Simulation summary

r2SCAN+rVV10 predicts that the etch step (*Ge)GeH2Cl + H2O(g) → *GeH + GeH2Cl(OH)(g) (H2O breaking the last Ge-Ge back bond) on hydrogen-terminated germanium (111) with one Ge-H bond per top-layer atom (in-plane cell area of 1.25 nm²) (remark: its k-points omit Γ, so the gap may be too wide) has a calculated gap of the thin slab with its surface states (before the step) of 1.49 eV, a calculated gap of the thin slab with its surface states (at the transition state) of 1.46 eV and a calculated gap of the thin slab with its surface states (after the step, with any gaseous product gone) of 1.49 eV.
HSE06-D3(BJ)//r2SCAN+rVV10 gives the reaction O-InMe2* + MeNH2 → O-InMe(NHMe)* + CH4 (co-reactant's ligand exchange; following O-H* + InMe3 → O-InMe2* + CH4; the grafted In is bonded to one O and one OH of the surface) on α-cristobalite SiO2(101) with a single-silanol density of 4.9 nm⁻² (simulation cell of area 1.63 nm²) a calculated gap of the thin slab with its surface states (before the step) of 5.88 eV, a highest occupied level of the slab (before the step, relative to vacuum) of -7.14 eV, a lowest unoccupied level of the slab (before the step, relative to vacuum) of -1.26 eV and a calculated gap of the thin slab with its surface states (at the transition state) of 5.97 eV.
HSE06-D3(BJ)//r2SCAN+rVV10 gives the reaction N-Ti(NH2)(NMe2)2* + NH3 → N-Ti(NH2)2(NMe2)* + HNMe2 (co-reactant's ligand exchange; following N-H* + Ti(NMe2)4 → N-Ti(NMe2)3* + HNMe2 and then N-Ti(NMe2)3* + NH3 → N-Ti(NH2)(NMe2)2* + HNMe2; the grafted Ti is bonded to one NH of the surface) on (0001) surface of β-Si3N4 covered with NH2 (6.0 nm⁻²) and NH (6.0 nm⁻²) (simulation cell of area 1.50 nm²) a calculated gap of the thin slab with its surface states (before the step) of 4.11 eV, a highest occupied level of the slab (before the step, relative to vacuum) of -4.99 eV, a lowest unoccupied level of the slab (before the step, relative to vacuum) of -0.87 eV, a calculated gap of the thin slab with its surface states (at the transition state) of 3.54 eV, a calculated gap of the thin slab with its surface states (after the step, with any gaseous product gone) of 3.93 eV and a highest occupied level of the slab (after the step, with any gaseous product gone, relative to vacuum) of -4.86 eV.
HSE06-D3(BJ)//r2SCAN+rVV10 predicts that the etch step (*Ge)2(*SiF)GeF → (*Ge)2GeF2 + *Si (F moving from its neighbour; once the site has reacted with 1 F2) on unpassivated Si0.5Ge0.5(100), p(2×2) buckled-dimer reconstruction (in-plane cell area of 1.22 nm²) (remark: its k-points omit Γ, so the gap may be too wide; one random arrangement of the alloy) has a calculated gap of the thin slab with its surface states (before the step) of 1.04 eV, a highest occupied level of the slab (before the step, relative to vacuum) of -5.90 eV, a lowest unoccupied level of the slab (before the step, relative to vacuum) of -4.86 eV, a calculated gap of the thin slab with its surface states (at the transition state) of 0.96 eV and a calculated gap of the thin slab with its surface states (with the products adsorbed) of 0.84 eV.
HSE06-D3(BJ)//r2SCAN+rVV10 gives the etch step (*Si)2(*SiH)Si• + CH3F(g) → (*Si)2(*SiH)SiF + CH3(g) (the dangling bond taking F from CH3F) on (2×1) Si(100) with one hydrogen atom chemisorbed on each atom of the surface dimers (in-plane cell area of 1.18 nm²) (remark: its k-points omit Γ, so the gap may be too wide) a calculated gap of the thin slab with its surface states (before the step) of 1.47 eV, a highest occupied level of the slab (before the step, relative to vacuum) of -5.29 eV, a lowest unoccupied level of the slab (before the step, relative to vacuum) of -3.82 eV, a calculated gap of the thin slab with its surface states (at the transition state) of 0.55 eV, a calculated gap of the thin slab with its surface states (after the step, with any gaseous product gone) of 2.09 eV and a highest occupied level of the slab (after the step, with any gaseous product gone, relative to vacuum) of -5.70 eV.